Computed values

| Compound | Symmetry | Theory | Density of states within about 0.2 eV of the Fermi level [states/eV per atom] |
|---|---|---|---|
| hexagonal ReSSe | P-6m2, #187 | optB86b-vdW | 1.006 |